{"formula": "amorphous La0.7Si0.3O1N0.43 on GaN", "xc": "r2SCAN", "remark": "a learned potential made the glass", "dielectric layer mass density [g/cc]": 5.388, "electronic contribution to the insulator's dielectric constant": 4.391}
{"formula": "a-Ga0.6Er0.4O1.09N0.27 in contact with 4H-SiC", "xc": "r2SCAN", "remark": "a learned potential made the glass", "dielectric layer mass density [g/cc]": 6.842, "electronic contribution to the insulator's dielectric constant": 3.994}
{"formula": "amorphous GaLaO3 on GaN", "xc": "r2SCAN", "remark": "a learned potential made the glass", "dielectric layer mass density [g/cc]": 5.607, "electronic contribution to the insulator's dielectric constant": 3.736}
{"formula": "a-Lu0.6Ta0.4O1.9 in contact with 1L-WSe2", "xc": "r2SCAN", "remark": "a learned potential made the glass; this method failed its lab check", "dielectric layer mass density [g/cc]": 8.695, "electronic contribution to the insulator's dielectric constant": 3.893}